Computed values

When the aqueous cleavage of the Si-H bond of Si(SiH3)3-H (a cluster model of silicon) by HO2⁻ (keeping its O-O bond) (with 3 extra explicit water molecules and 1 M etchant, via an associative route) is calculated with PBE0-D3(BJ)/SMD//B3LYP-D4 (remark: this method missed its lab check), the ΔG(separated reactants → reactant complex) at 25 °C is 28.8 kJ mol⁻¹, the Gibbs free energy of the first transition state (Si-O bond formation) relative to the separated reactants at 25 °C is 41.2 kJ mol⁻¹, the ΔG(separated reactants → intermediate adduct) at 25 °C is 29.9 kJ mol⁻¹, the ΔG(TS2, Si–H cleavage + H transfer) vs. separated reactants at 25 °C is 74.5 kJ mol⁻¹ and the free energy of the product complex with respect to the isolated reactants at 25 °C is -13.6 kJ mol⁻¹. We ran ωB97M-V/SMD//B3LYP-D4 on SiH(SiH<sub>3</sub>)<sub>2</sub>-H + H2O (aqueous Si–H cleavage, H<sub>3</sub>PO<sub>4</sub>-assisted, Si cluster model) (direct mechanism with no adduct intermediate, 3 additional explicit waters, etchant concentration 1 mol/L) (remark: this method missed its lab check) and found that its ΔG(separated reactants → reactant complex) at 25 °C is 26.1 kJ mol⁻¹, its free energy barrier measured from the isolated reactants at 25 °C for forming Si–O and breaking Si–H with 4 H transfers is 133.8 kJ mol⁻¹ and its free energy of the product complex with respect to the isolated reactants at 25 °C is -14.9 kJ mol⁻¹. We ran LC-ωPBE-D3(BJ)/SMD//B3LYP-D4 on wet-chemical Si-Si bond oxidation by aqueous peracetic acid in a Si(SiH<sub>3</sub>)<sub>2</sub>(OH)-SiH<sub>3</sub> cluster representing silicon (microsolvated by 3 additional H2O, c(etchant) = 1 mol/L, oxidation in multiple steps) (remark: this method missed its lab check) and found that its ΔG(separated reactants → reactant complex) at 25 °C is 22.2 kJ mol⁻¹, its Gibbs free energy of the first transition state (Si-O bond formation) relative to the separated reactants at 25 °C is 90.6 kJ mol⁻¹, its ΔG(separated reactants → intermediate adduct) at 25 °C is 88.9 kJ mol⁻¹, its G(TS2) − G(separated reactants) at 25 °C (TS2: Si–O formation, Si–Si and O–O cleavage) is 104.7 kJ mol⁻¹ and its free energy of the product complex with respect to the isolated reactants at 25 °C is -497.9 kJ mol⁻¹. We ran LC-ωPBE-D3(BJ)/SMD//B3LYP-D4 on the aqueous cleavage of the In-O bond of In(OH)2(H2O)-OSn(OH)3 (a cluster model of an oxide of In, Ga, Zn or Sn, such as IGZO or ITO) by H3PO4 (3 additional explicit water molecules, 1 M etchant, pathway in which the metal first binds the incoming group) (remark: this method missed its lab check; includes the metal's uptake of water; the metal may hold too few waters; forms with a further bridge, which can be much lower, were left out) and found that its ΔG(separated reactants → reactant complex) at 25 °C is -79.5 kJ mol⁻¹, its G<sub>rel</sub> of the intermediate after coordination of a new non-water ligand to the metal and before bond cleavage (25 °C, reference: separated reactants) is -128.5 kJ mol⁻¹, its free energy of the second transition state (In–O bond breaking) relative to the isolated reactants at 25 °C is -84.6 kJ mol⁻¹ and its free energy of the product complex with respect to the isolated reactants at 25 °C is -89.8 kJ mol⁻¹. When the aqueous reaction in which the HO<sub>2</sub>⁻ anion oxidizes the silicon–germanium bond of the SiGe model cluster SiH<sub>2</sub>(OH)-Ge(SiH<sub>3</sub>)<sub>3</sub> (microsolvated by 3 additional H2O, c(etchant) = 1 mol/L, oxidation in multiple steps) is calculated with PBE0-D3(BJ)/SMD//B3LYP-D4 (remark: this method missed its lab check), the ΔG(separated reactants → reactant complex) at 25 °C is -14.3 kJ mol⁻¹, the Gibbs free energy of the first transition state (Si-O bond formation) relative to the separated reactants at 25 °C is 27.0 kJ mol⁻¹, the ΔG(separated reactants → intermediate adduct) at 25 °C is -11.1 kJ mol⁻¹, the G<sub>rel</sub> of TS2 (Ge–O formation, Si–Ge and O–O scission, H-transfer, 25 °C, zero at isolated reactants) is 1.7 kJ mol⁻¹ and the free energy of the product complex with respect to the isolated reactants at 25 °C is -421.3 kJ mol⁻¹. We ran DLPNO-CCSD(T)/CBS//B3LYP-D4 plus ωB97M-V/SMD solvation on the oxidation of the Si-Si bond in the silicon cluster model SiH(SiH<sub>3</sub>)(OH)-SiH<sub>3</sub> by H<sub>2</sub>O<sub>2</sub> in aqueous solution (one-step oxidation pathway at c<sub>etchant</sub> = 1 M, model with 3 additional explicit H₂O) (remark: this method missed its lab check) and found that its ΔG(separated reactants → reactant complex) at 25 °C is 27.9 kJ mol⁻¹, its Gibbs energy of the transition state relative to the separated reactants (2 Si-O bonds form, Si-Si breaks, O-O breaks and 2 H transfers, 25 °C) is 106.5 kJ/mol and its free energy of the product complex with respect to the isolated reactants at 25 °C is -515.0 kJ mol⁻¹. We ran ωB97M-V/SMD//B3LYP-D4 on OH⁻-mediated Si–Ge bond scission in the SiGe model cluster Si(GeH<sub>3</sub>)F<sub>2</sub>-GeH<sub>3</sub> in water (with 3 extra explicit water molecules and 1 M etchant, via an associative route) (remark: this method missed its lab check) and found that its ΔG(separated reactants → reactant complex) at 25 °C is 39.2 kJ mol⁻¹, its ΔG(INT1, adduct) at 25 °C relative to separated reactants is -54.5 kJ mol⁻¹, its free energy of the second transition state (Si–Ge bond breaking) relative to the isolated reactants at 25 °C is -30.1 kJ mol⁻¹, its Gibbs free energy change at 25 °C from the separated reactants to the second intermediate, with the bond broken and a new group bonded to the central atom is -43.8 kJ mol⁻¹, its ΔG‡ for H transfer via TS3 measured from the separated reactants at 25 °C is -40.4 kJ mol⁻¹ and its free energy of the product complex with respect to the isolated reactants at 25 °C is -151.9 kJ mol⁻¹. We ran ωB97M-V/SMD//B3LYP-D4 on the aqueous cleavage of the Si-N bond of Si(NH2)3-N(CH3)2 (a cluster model of SiCN) by F⁻ (3 further explicit waters, etchant at 1 mol/L, associative path) (remark: this method missed its lab check) and found that its ΔG(separated reactants → reactant complex) at 25 °C is 29.7 kJ mol⁻¹, its Gibbs free energy of the first transition state (Si-F bond formation) relative to the separated reactants at 25 °C is 70.9 kJ mol⁻¹, its ΔG(INT1, adduct) at 25 °C relative to separated reactants is 55.9 kJ mol⁻¹, its ΔG of the second intermediate vs. separated reactants (adduct, 25 °C) is 33.2 kJ mol⁻¹, its relative Gibbs energy of TS3 (Si-N scission, 25 °C, separated reactants = 0) is 50.2 kJ mol⁻¹ and its free energy of the product complex with respect to the isolated reactants at 25 °C is -6.2 kJ mol⁻¹. When the aqueous cleavage of the Si-C bond of Si(OH)3-CH2OH (a cluster model of a low-k film, as made or after a plasma) by HF (with 3 extra explicit water molecules and 1 M etchant, via an associative route) is calculated with DLPNO-CCSD(T)/CBS//B3LYP-D4 plus ωB97M-V/SMD solvation (remark: this method missed its lab check), the ΔG(separated reactants → reactant complex) at 25 °C is 27.7 kJ mol⁻¹, the free energy of TS1 with respect to the isolated reactants at 25 °C (Si–F formation with 3 H transfers) is 68.1 kJ mol⁻¹, the ΔG(separated reactants → intermediate adduct) at 25 °C is 19.8 kJ mol⁻¹, the G(TS2) − ΣG(isolated reactants) for Si–C breaking with 4 H transfers at 25 °C is 163.6 kJ mol⁻¹ and the free energy of the product complex with respect to the isolated reactants at 25 °C is -121.4 kJ mol⁻¹. When rupture of the Si–O linkage of Si(OH)<sub>3</sub>-OSi(OH)<sub>3</sub> (a molecular model of SiO<sub>2</sub>) in water on attack by HO<sub>2</sub>⁻ (whose O–O linkage stays intact) (with 3 extra explicit water molecules and 1 M etchant, via an associative route) is calculated with LC-ωPBE-D3(BJ)/SMD//B3LYP-D4 (remark: this method missed its lab check), the ΔG(separated reactants → reactant complex) at 25 °C is -21.5 kJ mol⁻¹, the ΔG<sub>TS1</sub> referenced to the separate reactants (Si–O bond making and H transfer, T = 25 °C) is 22.7 kJ mol⁻¹, the ΔG(separated reactants → intermediate adduct) at 25 °C is 0.2 kJ mol⁻¹, the free energy of the second transition state (Si–O bond breaking) relative to the isolated reactants at 25 °C is 41.6 kJ mol⁻¹ and the free energy of the product complex with respect to the isolated reactants at 25 °C is 8.7 kJ mol⁻¹. We ran r2SCAN-D4/SMD//B3LYP-D4 on B–O bond cleavage in B(OH)F-OSi(OH)<sub>3</sub> (a borosilicate glass cluster model) by OH⁻ in aqueous solution (with 3 extra explicit water molecules and 1 M etchant, via an associative route) (remark: this method missed its lab check) and found that its ΔG(separated reactants → reactant complex) at 25 °C is -37.6 kJ mol⁻¹, its ΔG<sub>TS1</sub> referenced to the separate reactants (B–O bond making and H transfer, T = 25 °C) is -17.2 kJ mol⁻¹, its ΔG(separated reactants → intermediate adduct) at 25 °C is -69.8 kJ mol⁻¹, its free energy of the second transition state (B–O bond breaking) relative to the isolated reactants at 25 °C is -10.8 kJ mol⁻¹ and its free energy of the product complex with respect to the isolated reactants at 25 °C is -60.3 kJ mol⁻¹. We ran r2SCAN-D4/SMD//B3LYP-D4 on the aqueous cleavage of the Si-N bond of Si(OSi(OH)3)(OH)2-NHSiH3 (a cluster model of nitride with silica on it) by water (helped by H3PO4) (with 3 extra explicit water molecules and 1 M etchant, via an associative route) (remark: this method missed its lab check) and found that its ΔG(separated reactants → reactant complex) at 25 °C is 3.1 kJ mol⁻¹, its Gibbs free energy of the first transition state (Si-O bond formation) relative to the separated reactants at 25 °C is 30.7 kJ mol⁻¹, its ΔG(separated reactants → intermediate adduct) at 25 °C is 11.0 kJ mol⁻¹, its free energy of the second transition state (Si–N bond breaking and hydrogen transfer) with respect to the isolated reactants at 25 °C is 24.1 kJ mol⁻¹ and its free energy of the product complex with respect to the isolated reactants at 25 °C is -54.4 kJ mol⁻¹. We ran LC-ωPBE-D3(BJ)/SMD//B3LYP-D4 on the aqueous cleavage of the Si-N bond of Si(NH2)F2-N(SiH3)2 (a cluster model of silicon nitride) by acid hydrolysis with H3O⁺ (3 further explicit waters, etchant at 1 mol/L, associative path) (remark: this method missed its lab check) and found that its ΔG(separated reactants → reactant complex) at 25 °C is 27.9 kJ mol⁻¹, its Gibbs free energy of the first transition state (Si-O bond formation) relative to the separated reactants at 25 °C is 38.6 kJ mol⁻¹, its ΔG(INT1, adduct) at 25 °C relative to separated reactants is -2.8 kJ mol⁻¹, its ΔG of the second intermediate vs. separated reactants (adduct, 25 °C) is -1.4 kJ mol⁻¹, its ΔG‡ for H transfer via TS3 measured from the separated reactants at 25 °C is 11.8 kJ mol⁻¹ and its Gibbs free energy change for forming the third intermediate (adduct) from the isolated reactants at 25 °C is -9.2 kJ mol⁻¹. We ran ωB97M-V/C-PCM//B3LYP-D4 on the aqueous cleavage of the Si-H bond of Si(SiH3)3-H (a cluster model of silicon) by F⁻ with NH4⁺ (3 further explicit waters, etchant at 1 mol/L, its parts already together, associative path) (remark: this method missed its lab check) and found that its ΔG(separated reactants → reactant complex) at 25 °C is 31.4 kJ mol⁻¹, its Gibbs free energy of the first transition state (Si-F bond formation) relative to the separated reactants at 25 °C is 71.1 kJ mol⁻¹, its ΔG(separated reactants → intermediate adduct) at 25 °C is 61.8 kJ mol⁻¹, its ΔG(TS2, Si–H cleavage + H transfer) vs. separated reactants at 25 °C is 104.6 kJ mol⁻¹ and its free energy of the product complex with respect to the isolated reactants at 25 °C is -0.3 kJ mol⁻¹. When the aqueous cleavage of the Si-N bond of Si(OH)2-NH in the ring Si(OH)2NH(SiH2NH)2 (a cluster model of silicon nitride) by HF2⁻ (3 further explicit waters, etchant at 1 mol/L, associative path) is calculated with ωB97M-V/SMD//B3LYP-D4 (remark: this method missed its lab check), the ΔG(separated reactants → reactant complex) at 25 °C is 14.3 kJ mol⁻¹, the Gibbs free energy of the first transition state (Si-F bond formation) relative to the separated reactants at 25 °C is 57.5 kJ mol⁻¹, the ΔG(separated reactants → intermediate adduct) at 25 °C is 3.0 kJ mol⁻¹, the free energy of the second transition state (Si–N bond breaking) relative to the isolated reactants at 25 °C is 4.4 kJ mol⁻¹ and the free energy of the product complex with respect to the isolated reactants at 25 °C is -39.3 kJ mol⁻¹. When the aqueous oxidation of the Si-H bond of SiH(SiH3)2-H (a cluster model of silicon) by H2O2 with H3O⁺ (one-step oxidation by 1 molar preassociated etchant with 3 added explicit waters) is calculated with DLPNO-CCSD(T)/CBS//B3LYP-D4 plus ωB97M-V/SMD solvation (remark: this method missed its lab check), the ΔG(separated reactants → reactant complex) at 25 °C is 23.7 kJ mol⁻¹, the activation free energy ΔG‡ with respect to the isolated reactants for Si–H/O–O cleavage and Si–O/H–O formation with 2 H transferred at 25 °C is 132.0 kJ mol⁻¹ and the free energy of the product complex with respect to the isolated reactants at 25 °C is -398.5 kJ mol⁻¹.